Task: estimate the r²SCAN+rVV10 result for the (001) surface plane of tetragonal Ta2Sn [I4/mmm].
Answer: γ_surf 2.19 J/m²

Task: estimate the r2SCAN result for cubic Sc2Rh6B [Fm-3m].
Answer: ρ_ph(300 K) along the best-conducting direction (r2SCAN, SOC-corrected where applicable) 11.80 μΩ-cm

Task: estimate the r2SCAN result for tetragonal Nb3B2 [P4/mbm].
Answer: TD-DFT optical penetration depth δ_p at λ = 30.4 nm 6.3 nm, TD-DFT optical penetration depth δ_p at λ = 58.4 nm 8.3 nm, 30.4 nm reflectivity calculated with time-dependent DFT 4.47 % and 58.4 nm reflectivity calculated with time-dependent DFT 37.1 %

Task: estimate the r2SCAN result for Ti3MoAl2 [P-3m1].
Answer: shear modulus G 76 GPa and modulus of elasticity 193 GPa

Q: What does Boltzmann equation in r²SCAN give for monoclinic LuMoO4 [P2/c] (temperature: 300)?
A: The mean fractional phonon linewidth at T = 300 K from r²SCAN Boltzmann transport calculations is 2.17 % and the Wigner coherence term as a fraction of the total lattice thermal conductivity at 300 K (r2SCAN, Boltzmann transport) is 5.21 %.

Q: What does HSE06 give for In2AlAs3 [I-4m2]?
A: The calculated direct gap E_g^dir is 1.05 eV.

Q: What does HSE06 give for Ca5VO6 [C2/m] (temperature: 300)?
A: The relative weight of the four-phonon channel in the scattering of phonons that carry heat, from HSE06-based Boltzmann transport at 300 K is 7.5 % and the phonon mean free path at 50% cumulative lattice thermal conductivity at 300 K (BTE, HSE06) is 41.0 nm.

Task: estimate the r²SCANh result for tetragonal ordered ZnSe0.5S0.5 [P-4m2].
Answer: net spin moment 0.00 μB per atom

Task: estimate the r2SCAN result for tetragonal Mn6FeCo [P4/mmm].
Answer: atomic volume 12.7 A^3/atom

Task: estimate the r²SCAN+DMFT at 600 K with a fixed double counting and no 4f levels on trivalent Ce, paramagnetic, from the conductivity under 0.5 eV result for CeFe2Al8 [Pbam].
Answer: DMFT plasma energy from the partial conductivity sum rule with a cutoff of 0.5 eV 3.25 eV

Task: estimate the r2SCAN result for Ba3NbO6 [P1].
Answer: atomic volume 17.5 A^3/atom

Task: estimate the r2SCAN result for the (100) surface plane of orthorhombic Gd2Te3 [Pnma].
Answer: E_vac − E_VBM 5.16 eV